rev-vdW-DF2 run on N₂ on O-precovered Mo(110) (10.7 O/nm²), 1.12 nm² cell (remark: the layer has a lower arrangement that the search missed) finished: shortest bond from adsorbate N to surface Mo = 2.12 Å, N-N bond length within the adsorbate = 1.12 Å